Calculated properties

We ran RPBE//rev-vdW-DF2 on the reaction RhCp(CO)2(g) + 29/2 O3(g) → Rh(s) + 7 CO2(g) + 29/2 O2(g) + 5/2 H2O(g) (remark: this method missed its lab check, putting depositions too far uphill) and found that its electronic reaction energy is -52.15 eV, its reaction free energy with each gas at 1 bar (200 °C) is -57.46 eV, its reaction free energy with each gas at 1 bar (300 °C) is -58.63 eV and its reaction free energy with each gas at 1 bar (400 °C) is -59.77 eV.

We ran rev-vdW-DF2 on the reaction Cu(acac)2(g) + SiH(CH3)3(g) → Cu(s) + Si(CH3)3(OC(CH3)(CHC(CH3)(O)))(g) + Hacac(g) (Hacac: acetylacetone (enol), acac: acetylacetonate) (remark: this method missed its lab check, putting depositions too far uphill) and found that its electronic reaction energy is -1.54 eV, its reaction free energy with each gas at 1 bar (200 °C) is -1.59 eV, its reaction free energy with each gas at 1 bar (300 °C) is -1.61 eV and its reaction free energy with each gas at 1 bar (400 °C) is -1.63 eV.

We ran r2SCAN+rVV10//rev-vdW-DF2 on the reaction HfCp2Cl2(g) + 15/8 SiH3Cl(g) → HfSi(s) + 13/8 CpH(g) + 7/8 SiCl2(g) + 15/16 C2H4(g) + 17/8 HCl(g) (remark: this method missed its lab check, putting depositions too far uphill) and found that its electronic reaction energy is 5.24 eV, its reaction free energy with each gas at 1 bar (200 °C) is 3.33 eV, its reaction free energy with each gas at 1 bar (300 °C) is 2.93 eV and its reaction free energy with each gas at 1 bar (400 °C) is 2.53 eV.

We ran RPBE//rev-vdW-DF2 on the reaction Co(tmeda)Cl2(g) + 2/3 BH3(g) → Co(s) + CH3N(CH3)CHCHN(CH3)CH3(g) + 2/3 BCl3(g) + 2 H2(g) (tmeda: tetramethylethylenediamine) (remark: this method missed its lab check, putting depositions too far uphill) and found that its electronic reaction energy is -0.04 eV, its reaction free energy with each gas at 1 bar (200 °C) is -1.62 eV, its reaction free energy with each gas at 1 bar (300 °C) is -1.88 eV and its reaction free energy with each gas at 1 bar (400 °C) is -2.13 eV.

We ran RPBE//rev-vdW-DF2 on the reaction NbH3Cp2(g) + 2 SiHCl3(g) + 3/2 H2(g) → NbSi2(s) + 2 CpH(g) + 6 HCl(g) (remark: this method missed its lab check, putting depositions too far uphill) and found that its electronic reaction energy is 3.46 eV, its reaction free energy with each gas at 1 bar (200 °C) is 1.05 eV, its reaction free energy with each gas at 1 bar (300 °C) is 0.54 eV and its reaction free energy with each gas at 1 bar (400 °C) is 0.04 eV.

We ran optB88-vdW//rev-vdW-DF2 on the reaction 5 Ti(N(CH3)2)2Cl2(g) + 13 SiH3CH3(g) → Ti5Si3(s) + 10 CH3NCH2(g) + 10 SiH3Cl(g) + 3 H2(g) + 13 CH4(g) (remark: this method missed its lab check, putting depositions too far uphill) and found that its electronic reaction energy is 14.50 eV, its reaction free energy with each gas at 1 bar (200 °C) is 2.66 eV, its reaction free energy with each gas at 1 bar (300 °C) is 0.44 eV and its reaction free energy with each gas at 1 bar (400 °C) is -1.77 eV.

We ran RPBE//rev-vdW-DF2 on the reaction Ti(N(CH3)2)2Cl2(g) + 4 SiH4(g) → TiSi2(s) + 2 CH3NCH2(g) + 2 SiH3Cl(g) + 6 H2(g) (remark: this method missed its lab check, putting depositions too far uphill) and found that its electronic reaction energy is 2.67 eV, its reaction free energy with each gas at 1 bar (200 °C) is -0.67 eV, its reaction free energy with each gas at 1 bar (300 °C) is -1.26 eV and its reaction free energy with each gas at 1 bar (400 °C) is -1.87 eV.

We ran RPBE//rev-vdW-DF2 on the reaction Co(iPr-amd)2(g) + 2/3 Si3H8(g) → CoSi2(s) + 2 HiPr-amd(g) + 5/3 H2(g) (HiPr-amd: N,N'-diisopropylacetamidine, iPr-amd: N,N'-diisopropylacetamidinate) (remark: this method missed its lab check, putting depositions too far uphill) and found that its electronic reaction energy is -3.33 eV, its reaction free energy with each gas at 1 bar (200 °C) is -4.41 eV, its reaction free energy with each gas at 1 bar (300 °C) is -4.65 eV and its reaction free energy with each gas at 1 bar (400 °C) is -4.90 eV.

We ran rev-vdW-DF2 on the gas–solid reaction 1 MoI4(g) + 10/3 SiH3CH3(g) → 1 MoSi2(s) + 4/3 SiI3CH3(g) + 4 H2(g) + 2 CH4(g) (remark: this method missed its lab check, putting depositions too far uphill) and found that its electronic reaction energy is -4.29 eV, its reaction free energy with each gas at 1 bar (200 °C) is -5.46 eV, its reaction free energy with each gas at 1 bar (300 °C) is -5.69 eV and its reaction free energy with each gas at 1 bar (400 °C) is -5.93 eV.

When the reaction Ru(PhEt)(chd)(g) + 5/2 (CH3)3CNH2(g) → Ru(s) + 43/4 C2H4(g) + 5/2 HCN(g) (PhEt: ethylbenzene, chd: 1,3-cyclohexadiene) is calculated with rev-vdW-DF2 (remark: this method missed its lab check, putting depositions too far uphill), the electronic reaction energy is 11.99 eV, the reaction free energy with each gas at 1 bar (200 °C) is 3.11 eV, the reaction free energy with each gas at 1 bar (300 °C) is 1.47 eV and the reaction free energy with each gas at 1 bar (400 °C) is -0.15 eV.

We ran RPBE//rev-vdW-DF2 on the reaction Ni(iPr-dad)2(g) + 12 H2O2(g) → Ni(s) + 12 CO2(g) + 4 HCN(g) + 26 H2(g) (iPr-dad: 1,4-diisopropyl-1,4-diazabutadiene) (remark: this method missed its lab check, putting depositions too far uphill) and found that its electronic reaction energy is -24.37 eV, its reaction free energy with each gas at 1 bar (200 °C) is -47.32 eV, its reaction free energy with each gas at 1 bar (300 °C) is -50.97 eV and its reaction free energy with each gas at 1 bar (400 °C) is -54.66 eV.

We ran r2SCAN+rVV10//rev-vdW-DF2 on the reaction 12/5 Ti5Si3(s) + Ti(CH3)Cl3(g) → 9/5 Ti5Si4(s) + 3/2 TiCl2(s) + 3/2 TiH2(s) + TiC(s) (remark: this method missed its lab check, putting depositions too far uphill) and found that its electronic reaction energy is -3.65 eV, its reaction free energy with each gas at 1 bar (200 °C) is -2.32 eV, its reaction free energy with each gas at 1 bar (300 °C) is -2.02 eV and its reaction free energy with each gas at 1 bar (400 °C) is -1.72 eV.